With r2SCAN, we obtain for crystalline Mg on amorphous ZrO2 (remark: a learned potential made the glass) an unrelaxed W_sep of 2.108 J/m^2.

Calculations on trigonal rubidium europium vanadium oxide (Rb3EuV2O8) (space group P-3m1, #164) with r2SCAN yield an average QTAIM charge of Rb of 0.87 e, an average QTAIM charge of Eu of 2.15 e, an average QTAIM charge of V of 2.23 e and an average QTAIM charge of O of -1.15 e.

Calculations on tetragonal tantalum oxide (TaO2) (space group I41/a, #88) with HSE06 + SOC yield a Seebeck coefficient α at 600 K without doping of -678 uV/K.

With r2SCAN+rVV10 with HSE06 band edges, we obtain for the point defect Ni_Li in tetragonal Rb5LiO2Te (space group P4/mmm, #123) (remark: further charges may be stable; Its formation energy is below zero at every Fermi level, so either the crystal takes up this defect in bulk, or a competing phase that would limit it isn't listed) a (+/0) CTL below the CBM of 0.53 eV.

With r2SCAN+rVV10, we obtain for orthorhombic potassium gold antimonide (K2AuSb) (space group Cmcm, #63) a principal component of the electric field gradient at the gold site of -47.7 ×10²¹ V/m² and a quadrupole asymmetry parameter for gold of 0.06.

Calculations on tetragonal BaGeAs2 (space group I-42d, #122) with r2SCAN+rVV10 yield an rms displacement of Ba along c at 298 K of 0.142 Å, an rms vibrational amplitude of barium in a direction perpendicular to c at 298 K of 0.115 Å, an rms displacement of Ge along c at 298 K of 0.105 Å, an rms vibrational amplitude of germanium in a direction perpendicular to c at 298 K of 0.101 Å, an rms displacement of As along c at 298 K of 0.153 Å and an rms vibrational amplitude of arsenic in a direction perpendicular to c at 298 K of 0.101 Å.

With r2SCAN, we obtain for Y2Ru3Pt (space group R-3m) a quadrupole asymmetry parameter for ruthenium of 0.65.

With r2SCAN, we obtain for tetragonal lanthanum platinum gold silicide (La2Pt4AuSi3) (space group P-4m2, #115) a principal component of the electric field gradient at the gold site of 13.6 ×10²¹ V/m² and a quadrupole asymmetry parameter for gold of 0.00.

Calculations on trigonal barium magnesium antimonide (BaMg5Sb4) (space group P-3m1, #164) with r2SCAN + SOC (remark: The undoped crystal's own electrons and holes change the coefficient by 10 μV/K or more up to 10¹⁸ per cm³ at 600 K and up to 10¹⁹ at 900 K, and the second set's often at heavier doping and lower temperature too. Those values, of which some even have their sign reversed, hang on the gap, and on giving electrons and holes the same relaxation time. r2SCAN usually makes a gap too narrow. HSE06 gives these bands a gap of 0.65 eV) yield an intrinsic Seebeck coefficient at 900 K with DOS scattering of 37 uV/K.

Calculations on orthorhombic Co-Pt compound CoPt5 (space group Cmmm, #65) with r2SCAN + SOC yield a magnetocrystalline anisotropy coefficient of 0.75 MJ/m³, an E_MAE of 0.42 meV per magnetic atom, an anisotropy field B_a of 4.0 T, a hardness parameter κ of 2.07 and an upper limit of the energy product of 44 kJ/m³.

With r2SCAN+rVV10, we obtain for I-42d silica(101) deposited on P63/mmc MgMoN2(0001) a work of separation of 1.40 J/m^2 and an interfacial dipole shift of 2.89 eV.

With r2SCAN with HSE06 band edges, we obtain for the point defect La_Ba in monoclinic barium silver palladium fluoride (BaAg2PdF6) (space group C2/m, #12) (in the growth that favours it most) (remark: further charges may be stable) a charge-state +1 formation energy (E_F at the VB maximum) of -0.18 eV.